| formula | space group | method | Ti–Ru nearest-neighbor distance [Å] | Ti–Al nearest-neighbor distance [Å] |
|---|---|---|---|---|
| Ti4Ru3Al | Pmmm | r²SCAN | 2.61 | 2.68 |